Simulation summary

Crystal, Space group, Case, Functional, Remark, Surface energy [J/m2]
UO₃, P2₁2₁2₁, "(100) face, d_slab = 7.8 Å", DFT-r2SCAN, -, 0.70
CrTa₄, I4/m, "(100) face, d_slab = 7.2 Å", DFT-PBEsol, -, 3.13
CrV₃, Immm, "(010) face, d_slab = 8.3 Å", DFT-PBEsol, -, 2.87
Al₅ZnSc₆, Cmmm, "(010) face, d_slab = 7.1 Å", r²SCAN+D3(BJ), -, 1.68
Ca2CdO3, P-3m1, "(10-10) surface, 5.9 Å film", DFT-r2SCAN, -, 1.63
RhMnTiHf, P4mm, "(110) face, d_slab = 8.7 Å", PET-OMat-S (machine-learned potential), -, 2.10
Pd₃Ti₃Ge₂Si, P6̄2m, "(101̄0) face, d_slab = 5.7 Å", r²SCAN+D3(BJ)+SOC, doubtful: it includes the strain energy of another functional's geometry, 2.45
Pt₂Rh₄Sc₂B, I4/mmm, "(101) face, d_slab = 18.4 Å", DFT-PBEsol, -, 2.33
IrCo, I41/amd, "(001) surface, 3.7 Å film", PET-OMat-S (machine-learned potential), -, 2.80
La5Ag4Sn, P4/mmm, "(101) surface, 14.6 Å film", DFT-HSE06, doubtful: it includes the strain energy of another functional's geometry, 0.91
TiGeO₄, P2₁/c, "(001) face, d_slab = 4.9 Å", AM05, doubtful: it includes the strain energy of another functional's geometry, 0.99
CoV₁₀, C2/m, "(100) face, d_slab = 10.4 Å", r²SCAN+rVV10, -, 3.35